DFT results

clean InAs(110) surface, surface As atom (bonded to 3 In, and to Si of the adsorbate; 0.4 Å below the adsorbate-free surface's top heavy atom) beside the adsorbed product of the step SiH3(NiPr2) → SiH3* + NiPr2*, θ = 0.64 nm⁻² by r2SCAN+rVV10 (remark: the product may have lower forms) → minimum As–In bond length 2.63 Å, longest As–In bond length 2.81 Å, As(surface)-Si(adsorbate) bond distance 2.34 Å